[DFT-PBEsol] CaAg5In in I-4m2, #119, neutral Ca vacancy (V_Ca), 28-atom supercell, elemental reference states: ΔE_f = 2.5 eV
[DFT-PBEsol] Fe2CoAl in F-43m, #216: elastic stiffness coefficient c12 = 164.6 GPa, elastic stiffness coefficient c44 = 157.6 GPa, largest on-site spin moment = 2.513 μ_B, ν (Hill average) = 0.283, v_L (polycrystal) = 6.741 km/s, polycrystalline shear wave velocity = 3.711 km/s
[MS1] ScZrGa4 in F-43m, #216, W substitutional on Zr (W_Zr), 1-in-4 replacement (remark: doubtful: it includes the strain energy of another functional's geometry): energy of substitution = 2.7 eV
[DFT-PBEsol] ZrNiAl in P-62m, #189, Au substitutional on Ni (Au_Ni) (6-fold site), Au doping level: 11.1%: DOS within ~0.4 eV of E_F = 0.576 states/eV per atom
[DFT-r2SCAN] In2AsBi in P-4m2, #115, neutral In on the As site (In_As), 32-atom supercell, elemental reference states: ΔE_f = 1.3 eV
[DFT-HSE06] Mn2FeGe3 in Cmmm, neutral Ge-on-Fe antisite, 36-atom cell: DOS within ~0.4 eV of E_F = 0.344 states/eV per atom, spin polarization near the Fermi level = 11.89 %, net spin magnetic moment per cell = 46.4 μ_B, largest on-site spin moment = 3.324 μ_B
[DFT-HSE06] La3ScZn4 in P4/mmm, #123, (110) slab, 7.4 Å thick film: WF = 3.2 eV
[DFT-PBEsol] TaSiGe in P3_112, #151: ΔE_f = -0.4 eV/atom